PET-MAD-S 1.6 (machine-learned potential) gives PtCu3Al3 (space group R3m) an incompressibility of 122 GPa.

PET-OMAD-S (machine-learned potential) gives HfV3CN2 (space group Imm2) an incompressibility of 234 GPa.

MACE-MPA-0 (machine-learned potential) predicts that Ba4TeSI2 (space group P-1) has an incompressibility of 28 GPa.

PET-OMat-S (machine-learned potential) gives HfCo5 (space group Cmmm) an incompressibility of 168 GPa.

MACE-MPA-0 (machine-learned potential) gives FeIr2Al4 (space group P42/mmc) an incompressibility of 184 GPa.

MEAM (force field) predicts that Mn5Co (space group P-62m) has an incompressibility of 148 GPa.

PET-OMat-S (machine-learned potential) predicts that Hf2NiSi2 (space group C2/m) has an incompressibility of 166 GPa.

DFT (PBEsol) gives RuCo5 (space group P-62m) an incompressibility of 237 GPa.

PET-OMAD-S (machine-learned potential) gives Sr2HgGe (space group P4/mmm) (P4/mmm configuration, 67% heteroatomic pairs) an incompressibility of 35 GPa.

DFT (r2SCAN) gives MgSbTe2I (space group C2/m) an incompressibility of 23 GPa.

DFT (PBEsol) gives Ag2Zn2F7 (space group C2/m) an incompressibility of 23 GPa.

PET-OMat-S (machine-learned potential) gives MgCoSn (space group P4/nmm) an incompressibility of 73 GPa.

DFT-LDA predicts that Be2Ge (space group Fm-3m) has an incompressibility of 103 GPa.

DFT (PBEsol) gives BeCdHgSe3 (space group P3m1) an incompressibility of 56 GPa.

PET-OMat-S (machine-learned potential) predicts that LaAu5 (space group P6/mmm) (with the lattice vectors of PuAu5) has an incompressibility of 118 GPa.

PET-OMat-S (machine-learned potential) predicts that La2Li3AlGa4 (space group P-4m2) has an incompressibility of 50 GPa.